Computed values

At the ωB97M-V//ωB97X-D3(BJ) level, gaseous RuHCl3 (name: trichlorohydridoruthenium) (remark: a ground state's spin is unsure) shows a ruthenium 4d content of the orbital containing the added electron in the relaxed negative ion of 76 %, a chlorine 3p content of the orbital containing the added electron in the relaxed negative ion of 23 % and a r_rms of the extra electron's orbital in the relaxed anion of 1.5 angstrom. At the r²SCAN level, an Ir substitutional on Ga (Ir(Ga)) in InGaZnO4 (indium gallium zinc oxide) (space group P2/m, No. 10) (cation-ordered cell, M = 0 μB at charge +2, M = 1 μB at charge +1) (remark: a lower electronic state was found; from an extrapolated curve; such barriers missed their lab check, and real ones can be far lower) shows a classical electron trapping barrier from configuration-coordinate potential energy curves, defect charge +2 before capture of 0.01 eV.